DFT results

At the r2SCAN meta-GGA level, Pb substituting for Al in Sc2InAlO6 (space group R3) (1 in 4) shows a substitutional energy of 6.96 eV.
At the DFT (PBEsol) level, the (010) surface plane of HfSnO<sub>4</sub> (space group P2<sub>1</sub>/m, #11) (6.9 Å film) shows a mean nearest-neighbor separation of 1.988 Å, a z<sub>max</sub> − z<sub>min</sub> of the slab's atomic positions of 6.011 Å and a smallest interatomic separation of 1.940 Å.
At the PBE+D3(BJ) level, a neutral O interstitial (O<sub>i</sub>) in wurtzite MgO (space group P6<sub>3</sub>mc, #186) (36-atom cell, Mg-rich) (remark: doubtful: it includes the strain energy of another functional's geometry) shows a formation energy of 7.03 eV.
At the r²SCAN+D3(BJ) level, the (100) surface plane of In<sub>2</sub>AlSb<sub>2</sub>As (space group Imm2, #44) (4.4 Å film) shows an E<sub>vac</sub> − E<sub>VBM</sub> of 5.19 eV.
According to HSE06 hybrid DFT, the (10-10) surface plane of PbSn<sub>2</sub>SSe<sub>2</sub> (space group P-3m1, #164) (3.6 Å film) has a conduction band minimum below the vacuum level of 4.10 eV.
According to SCAN, the (100) surface plane of ordered Ga<sub>0.5</sub>Al<sub>0.5</sub>As (space group Pmn2<sub>1</sub>, #31) (6.0 Å film) has a conduction band minimum below the vacuum level of 4.88 eV.
According to DFT (PBE), a (001) film of W<sub>2</sub>MoSi<sub>6</sub> (about 10 Å thick ({100} on the underlying tetragonal axes), with Hf for the outermost W) has an electron work function of 4.25 eV.
At the DFT (PBEsol) level, the (001) surface plane of TaGaAs (space group C2, #5) (18.0 Å film) shows a DOS within ~0.2 eV of E<sub>F</sub> of 0.512 states/eV per atom.
According to DFT (PBEsol), L12 Ni<sub>3</sub>Pt has a DOS within ~0.2 eV of E<sub>F</sub> of 1.627 states/eV per atom, a spin polarization near E<sub>F</sub> of -64.31 % and a largest single-site spin moment (m<sub>max</sub>) of 0.679 μB.
At the DFT (PBE) level, a neutral Sb vacancy (V<sub>Sb</sub>) in ScGe<sub>2</sub>SbTe<sub>5</sub> (space group P3m1, #156) (36-atom cell, from the pure elements) (remark: doubtful: it includes the strain energy of another functional's geometry) shows a formation energy of 0.99 eV.
According to MACE-MPA-0 (machine-learned potential), LiAsSe<sub>2</sub> (space group C2/m, #12) has a lowest optical phonon frequency at Γ (imaginary shown as negative) of 49.38 cm-1.
At the HSE06 hybrid DFT level, ordered Sr<sub>0.5</sub>Ca<sub>0.5</sub>TiO<sub>3</sub> (space group Cmcm, #63) shows a calculated largest E<sub>g</sub> near the Fermi energy of 3.561 eV and a calculated gap between the highest occupied and lowest unoccupied levels of 3.561 eV.
At the DFT (PBE) level, TiTaSi<sub>4</sub> (space group P2<sub>1</sub>/m, #11) shows a cell parameter a of 7.130 Å, a lattice constant b of 3.597 Å, a c of 7.131 Å, a theoretical density of 6.398 g/cm³, a mean nearest-neighbor separation of 2.520 Å and a conventional-cell β of 104.4 deg.
At the WC level, the (0001) surface plane of Pt<sub>2</sub>Ni (space group P-3m1, #164) (12.9 Å film) shows a net magnetic moment μ of 0.50 μB/atom.
According to DFT (PBEsol), the (100) surface of WTaSi4 (space group Cmmm) (4.6 Å film) has a DOS within ~0.2 eV of E<sub>F</sub> of 0.874 states/eV per atom.
According to DFT (PBE), a neutral N vacancy (V<sub>N</sub>) (next to 6 Sc) in ordered Sc<sub>0.75</sub>Al<sub>0.25</sub>N (space group Pm-3m, #221) (32-atom cell) has an average outward breathing displacement of the defect's nearest neighbours of 0.060 Å and a greatest distance moved by any host atom of 0.060 Å.
At the DFT (PBE) level, Ru shows a DOS within ~0.2 eV of E<sub>F</sub> of 0.811 states/eV per atom and an avg. Fermi velocity v<sub>F</sub> of 6.692 10⁵ m/s.
At the PBE+D3(BJ) level, BeGeS<sub>3</sub> (space group R3m, #160) shows a cell parameter a of 3.423 Å and a c of 27.47 Å.
At the HSE06 hybrid DFT level, the (10-10) surface plane of ordered PbS<sub>0.75</sub>Se<sub>0.25</sub> (space group R-3m, #166) (6.2 Å film) shows a calculated bandgap energy of 0.82 eV.
According to DFT-LDA, the neutral N interstitial (N<sub>i</sub>) in Ta<sub>2</sub>NbC<sub>3</sub> (space group P-3m1, #164) (24-atom cell) has a DOS within ~0.4 eV of E<sub>F</sub> of 0.316 states/eV per atom.
According to DFT (PBEsol), the (110) surface of HgTe (space group F-43m) (4.6 Å film) has an E<sub>surf</sub> of 0.15 J m-2.
At the r²SCAN+D3(BJ) level, Sb substituting for Te (site 3 of 4) in MoSeTe (space group Pm) (12.5% Sb) shows a DOS within ~0.4 eV of E<sub>F</sub> of 0.356 states/eV per atom.
According to DFT (PBE), the (010) surface of Ga2Al3Sb5 (space group Cm) (4.4 Å film) has an E<sub>vac</sub> − E<sub>VBM</sub> of 5.01 eV.
At the DFT (PBE) level, As incorporated on the Ge sublattice (As<sub>Ge</sub>) (next to 1 Ge and 3 Si) in ordered Ge<sub>0.75</sub>Si<sub>0.25</sub> (space group P6<sub>3</sub>mc, #186) (under -1.6% of biaxial strain in the (0001) plane, 1 in 24) (remark: doubtful) shows a net μ<sub>spin</sub> per cell of 0.001 μB and a largest single-site spin moment (m<sub>max</sub>) of 0.000 μB.
According to r2SCAN meta-GGA, Zn<sub>2</sub>CdHg<sub>3</sub>Te<sub>6</sub> (space group Cm, #8) has a formation energy from the elements of -0.36 eV atom⁻¹.
At the DFT-LDA level, the (11-20) surface plane of CuPt-type In<sub>0.5</sub>Ga<sub>0.5</sub>P (8.1 Å film) shows a conduction band minimum below the vacuum level of 4.21 eV.
At the MACE-MPA-0 (machine-learned potential) level, HfNbZrTiO<sub>8</sub> (space group Pm, #6) shows a volume per atom of 11.3 Å³/atom.
At the SCAN level, ordered Na<sub>0.5</sub>Li<sub>0.5</sub>Cl (space group P4/mmm, #123) shows a volume per atom of 19.1 Å³/atom.
According to PET-MAD-S 1.6 (machine-learned potential), the (11-20) surface of HgZnSeTe (space group R3m) (4.3 Å film) has an E<sub>surf</sub> of 0.23 J m-2.
According to DFT (PBE), the (001) surface of ZnWO4 (space group P2/c) (7.5 Å film) has a mean nearest-neighbor separation of 1.846 Å, a z<sub>max</sub> − z<sub>min</sub> of the slab's atomic positions of 7.076 Å and a smallest interatomic separation of 1.768 Å.
At the DFT-LDA level, the (010) surface plane of NbVO<sub>5</sub> (space group Cm, #8) (7.4 Å film) shows a conduction band minimum below the vacuum level of 5.36 eV.
According to HSE06+D3(BJ), the (11-20) surface plane of ordered Mg<sub>0.5</sub>Zn<sub>0.5</sub>O (space group P3m1, #156) (8.2 Å film) has a conduction band minimum below the vacuum level of 3.18 eV.